Calculated properties

MgZrZn [P4/nmm], on the lattice of MgZrAg by DFT-PBEsol -> DOS near EF (about ±0.2 eV) 0.693 states/eV per atom, Voigt–Reuss–Hill shear modulus 27.29 GPa, Young's modulus (Voigt–Reuss–Hill average) 69.64 GPa, elastic constant C11 75.93 GPa, elastic constant C12 23.66 GPa, elastic constant C13 52.59 GPa
Ca2HfZr3Ir4 [C222] by hybrid DFT (HSE06) -> DOS near EF (about ±0.2 eV) 0.510 states/eV per atom
Pt5SnP [P4/mmm] by r2SCAN+rVV10 -> DOS near EF (about ±0.2 eV) 0.339 states/eV per atom
Zr2Ti2CN3 [R3m], +1.2% uniaxial strain along [0001] by DFT (r2SCAN) -> DOS near EF (about ±0.2 eV) 0.343 states/eV per atom, E_strained − E_unstrained 1.854 meV per atom, tension-positive uniaxial stress 4.708 GPa
Zr5Se3S [Cm] by DFT-PBEsol -> DOS near EF (about ±0.2 eV) 0.649 states/eV per atom
Ta3W4 [I4/mmm] by r2SCAN+SOC -> DOS near EF (about ±0.2 eV) 0.599 states/eV per atom
Fe2InTaO6 [R3] by r2SCAN-L -> DOS near EF (about ±0.2 eV) 1.185 states/eV per atom, spin polarisation near the Fermi level -14.32 %, largest local spin magnetic moment μ_spin 3.570 μ_B
HoNiBi [F-43m] by WC -> DOS near EF (about ±0.2 eV) 5.913 states/eV per atom, ⟨vF⟩ 0.298 10⁵ m/s, spin polarisation near the Fermi level -96.70 %, largest local spin magnetic moment μ_spin 3.675 μ_B
La4CoAg2 [C2/m], at 4 GPa by WC -> DOS near EF (about ±0.2 eV) 0.933 states/eV per atom
Hg2ZnTe3 [P-3m1] by hybrid DFT (HSE06) -> DOS near EF (about ±0.2 eV) 0.446 states/eV per atom
Sc2Al [P6_3/mmc] by rSCAN -> DOS near EF (about ±0.2 eV) 1.209 states/eV per atom
Pd7Al3 [C2/m], -2.4% biaxial strain in the (010) plane by r2SCAN+SOC -> DOS near EF (about ±0.2 eV) 0.294 states/eV per atom